According to HSE06 on r²SCAN geometries, an O atom (bonded to 1 In and 3 Ga; to 1 In and 2 Ga without the defect; 3.41 Å from the defect) at interstitial H (charge -1; as a hydroxyl; nearest metals Ga at 2.3 Å, Ga at 2.5 Å, In at 2.6 Å, Ga at 2.6 Å and In at 2.9 Å) in amorphous In-Ga mixed oxide with a molar In-to-Ga ratio of 1:1 (remark: such values missed their lab check; a learned potential made the glass; metals trap two of the electrons, and in HSE06 such forms are almost never as stable as charge +1; includes a lasting rearrangement of the glass) has a C_Q(¹⁷O) of -2.87 MHz.

At the r²SCAN with semicore states level, an O atom (bonded to 1 In and 2 Ga at 1.85 to 2.22 Å) in amorphous In-Ga mixed oxide with a molar In-to-Ga ratio of 1:2 (quenched, defect-free, sample ID 4) (remark: such values missed their lab check; a learned potential made the glass) shows a C_Q(¹⁷O) of 5.60 MHz.